Calculated properties

Task: estimate the r2SCAN result for TiMo in C2/m.
Answer: formation energy per atom -0.12 eV per atom

Q: What does rVV10 give for C6H8B2Te4 in P-1 (P = 1 GPa)?
A: The directional harmonic mean hole mass ⟨1/mh*⟩⁻¹ is 0.976 m_e.

Q: What does r2SCAN+SOC give for Hf2NbC2N in Imm2?
A: The electronic density of states near the Fermi level (within about 0.2 eV) is 0.275 states/eV per atom.

Task: estimate the MS2 result for RbCdBiBr6 in P312 (with the lattice vectors of CsCdBiBr6).
Answer: theoretical minimum direct energy gap 3.822 eV

Q: What does r2SCAN give for In6GaP7 in R3?
A: The directional harmonic mean hole mass ⟨1/mh*⟩⁻¹ is 0.177 m_e, the Voigt–Reuss–Hill shear modulus is 36.84 GPa, the Hill-averaged Young's modulus is 94.14 GPa, the stiffness matrix element C11 is 127.3 GPa and the stiffness matrix element C12 is 46.17 GPa.

Task: estimate the LDA result for ordered Sc0.25Ga0.5Al0.25N in Pm (applied [100]–[010] shear of +4.5%).
Answer: electron band mass 0.28 m_e

Q: What does HSE06 give for Fe5Al3 in Cmmm?
A: The theoretical bandgap energy is 0.00 eV.

Task: estimate the PET-OMat-S (machine-learned potential) result for FeV2Si2 in P4/mbm (remark: doubtful: it relaxed to a cell whose proportions differ from the given one's by over 8%).
Answer: softest optical mode frequency at q = 0 (negative if unstable) 133.8 cm-1

Q: What does r2SCAN-L give for L10 TiRh?
A: The electronic density of states near the Fermi level (within about 0.2 eV) is 1.270 states/eV per atom and the average Fermi velocity is 3.465 10⁵ m/s.

Task: estimate the PBEsol result for NbMo7 in P4/mmm (P = 10 GPa).
Answer: cell volume per atom 15.0 Å³/atom

Q: What does PET-OMAD-S (machine-learned potential) give for ordered YGa0.5In0.5N2 in Cmmm (remark: without LO-TO splitting)?
A: The highest optical phonon frequency at Γ is 618 cm-1.

Q: What does r2SCAN give for AgTeO3 in P21/m?
A: The theoretical minimum direct energy gap is 1.786 eV.

Q: What does PET-OMAD-S (machine-learned potential) give for ordered In2.5Ga0.5NAs2 in Cm ((010) in-plane biaxial strain of -1%)?
A: The cell volume per atom is 22.3 Å³/atom.

Q: What does r2SCAN give for La2CdPtO6 in R-3 (-1.2% uniaxial strain along [1-100])?
A: The cell volume per atom is 13.7 Å³/atom.

Task: estimate the HSE06 result for SrAg3Ga2 in P6/mmm.
Answer: cell volume per atom 21.4 Å³/atom

Q: What does r2SCAN give for Al5N3PSb in R3m?
A: The formation energy per atom is -0.83 eV per atom.

Q: What does HSE06 give for α′-Ag3In in Pm-3m (+3.6% strain along the [111] axis, no transverse cell relaxation)?
A: The electronic density of states near the Fermi level (within about 0.2 eV) is 0.257 states/eV per atom and the average Fermi velocity is 14.24 10⁵ m/s.

Q: What does rev-vdW-DF2 give for PbAs in P6_3/mmc?
A: The formation energy per atom is 0.09 eV per atom.

Task: estimate the HSE06 result for ordered ZrRhSb0.25As0.75 in P-43m (uniaxial strain ε = -0.75% along [001]).
Answer: ρ 8.223 g/cc, average nearest-neighbour interatomic distance 2.630 Å, minimum distance from Sb to its nearest neighbors 2.673 Å, distance from antimony to the furthest atom in its first coordination sphere 2.673 Å and mean transverse normal strain 0.258 %

Q: What does SCAN give for ordered Ba0.25Sr0.25Ca0.5ZnSn in C2/m (remark: doubtful)?
A: The electronic density of states near the Fermi level (within about 0.4 eV) is 0.244 states/eV per atom.

Q: What does PBEsol give for Ag3AlGa2S6 in P31c (uniaxial strain ε = +0.8% along [11-20])?
A: The theoretical minimum direct energy gap is 1.200 eV.

Q: What does HSE06 give for beta-Li3TaO4 (uniaxial strain ε = -2% along [100])?
A: The distance from lithium to the furthest atom in its first coordination sphere is 2.244 Å and the mean transverse normal strain is 0.691 %.

Q: What does SCAN give for Cd3HgS4 in Pmm2 (remark: doubtful: it includes the strain energy of another functional's geometry)?
A: The formation energy per atom is -0.62 eV per atom.

Task: estimate the rVV10 result for C18H19Cl2FeN6O3S2 in Cc (remark: doubtful: the run may have ended in a false, metastable or unconverged electronic or spin state).
Answer: incompressibility 15 GPa